First-principles data

Q: What does a mean-field microkinetic model on r2SCAN+rVV10//rev-vdW-DF2 (worse than guessing on published processes) give for thermal ALD of Rh on Rh(111) from RhH(PF3)4, then N2H4 (doses: 10 Pa for 2 s then 100 Pa for 10 s, with 5 s purges) (remark: this model missed its lab check; the slab's lower magnetic state isn't used; unlimited, CVD-like growth from an endless supply of gas, with solid Rh2P favoured; the precursor alone deposits more if its residues can form a compound)?
A: The net growth per cycle (GPC) of Rh at 200 °C is 3.0 atoms/nm².